DFT results

With GGA-PBEsol, we obtain for a substitutional vanadium impurity at the titanium site in TiW7 (P4/mmm, no. 123) (1 in every 4 substituted) a substitution energy E_sub of 0.17 eV. With r2SCAN+D3(BJ)-ATM, we obtain for S substituting for Sb in Na4Ag2PSb (Amm2) (1 in 4) a calculated largest gap near EF of 0.846 eV and a calculated HOMO-LUMO energy gap ΔEHL of 0.000 eV. With N12-SX, we obtain for a neutral O vacancy (site 3 of 9) in Mg14Ge5O24 (Pbam) (86-atom cell) a calculated largest gap near EF of 4.120 eV and a calculated HOMO-LUMO energy gap ΔEHL of 4.120 eV. With HSE, we obtain for RaHN (I4mm) a calculated largest gap near EF of 1.879 eV and a calculated HOMO-LUMO energy gap ΔEHL of 1.879 eV. With GGA-PBEsol, we obtain for Sc2N (R-3m, no. 166) a lowest Γ-point phonon frequency excluding acoustic modes (imaginary reported as negative) of 51.68 cm-1. With GGA-PBEsol, we obtain for Mg4ZnCdO6 (Pm, no. 6) an electron effective mass of 0.26 m₀. With GGA-PBEsol, we obtain for the PuCu2Si2(100) surface (I4/mmm, no. 139) (3.9 Å slab) (remark: not the ground state) a mean nearest-neighbor separation of 2.451 Å, a separation of the film's two opposite outermost atomic planes of 2.142 Å and a shortest nearest-neighbor distance of 2.326 Å. Calculations on Ca4MnCoTa2O12 (P-1) with SevenNet-0 (machine-learned potential) yield a Voigt–Reuss–Hill shear modulus of 48.34 GPa, a Young's modulus (Voigt–Reuss–Hill average) of 127.6 GPa, a highest Γ-point phonon frequency of the simulation cell of 803.7 cm-1, a νH of 0.320, a longitudinal sound speed in the polycrystalline material of 5.650 km s⁻¹ and a polycrystalline transverse sound velocity of 2.906 km s⁻¹. With r²SCAN, we obtain for the ordered In0.4Al0.6P0.2As0.8(010) surface (Cm, no. 8) (6.1 Å slab) a γ_surf of 0.80 J m-2. With HSE, we obtain for CoAlCl6 (C2, no. 5) a calculated minimum direct band gap of 3.543 eV and a directionally averaged hole effective mass (harmonic mean) of 1.947 m₀. Calculations on Yb4Bi3 (I-43d) with GGA-PBEsol (remark: doubtful) yield a D(E) averaged from about 0.4 eV below to about 0.4 eV above EF of 8.672 states/eV per atom. Calculations on a neutral Pt vacancy (site 1 of 4) in Pt2GeSi (Pmc21) (32-atom cell) with rMS-RPBEl yield a D(E) averaged from about 0.4 eV below to about 0.4 eV above EF of 0.266 states/eV per atom. With HSE06+D3(BJ), we obtain for I substituting for Te (site 2 of 3) in Mo4S2Se3Te3 (P1) (1 in 6) a calculated largest gap near EF of 1.014 eV and a calculated HOMO-LUMO energy gap ΔEHL of 0.000 eV. Calculations on Ag_In in Zr2InC (R-3m, no. 166) (1 in every 7 substituted) with r²SCAN yield a substitution energy E_sub of 1.11 eV. Calculations on the Sc2InSe(11-20) surface (P6_3/mmc, no. 194) (9.1 Å slab) with PET-OMAD-S (machine-learned potential) yield a γ_surf of 1.00 J m-2. With rVV10, we obtain for V_I (q = 0) in ZrIBr2 (Cmcm, no. 63) (supercell size: 32 atoms) (remark: doubtful: the cells may differ in a second way, such as a distortion that only some of them made, so their differences needn't come from the stated change) a D(E) averaged from about 0.4 eV below to about 0.4 eV above EF of 0.693 states/eV per atom. With r²SCAN, we obtain for C_B in a sheet of BSe (1 in every 32 substituted) a substitution energy E_sub of 3.50 eV. Calculations on Sr2Sc2O5 (C2/m, no. 12) with HSE yield a shortest nearest-neighbor distance of 1.944 Å. With HISS, we obtain for In_Si in ZrSi2O6 (C2/c, no. 15) (1 in every 8 substituted) a calculated largest gap near EF of 4.437 eV, a calculated HOMO-LUMO energy gap ΔEHL of 3.025 eV, a total spin magnetic moment of the cell of 1 Bohr magnetons and a highest spin magnetic moment among all atomic sites of 0.750 Bohr magnetons. Calculations on the Sc2PBi(11-20) surface (R-3m, no. 166) (5.7 Å slab) with r2SCAN+SOC yield a γ_surf of 1.25 J m-2. With HSE, we obtain for the Au3Ag(100) surface (I4/mmm, no. 139) (6.1 Å slab) a D(E) averaged from about 0.2 eV below to about 0.2 eV above EF of 0.218 states/eV per atom. With PBEsol+DMFT, we obtain for Co2Ni3Si10 (I4/mmm, no. 139) a largest screened d-shell local moment in the paramagnetic phase of 0.038 Bohr magnetons and a max. instantaneous d moment of 1.280 Bohr magnetons. Calculations on the Pd3Te4(10-11) surface (R-3m, no. 166) (10.5 Å slab) with v2-sregTM yield a WF of 4.76 eV. Calculations on Bi_Nb (site 3 of 3) in BaNb7O9 (P4/mmm, no. 123) (1 in every 14 substituted) with r²SCAN yield a D(E) averaged from about 0.4 eV below to about 0.4 eV above EF of 0.255 states/eV per atom.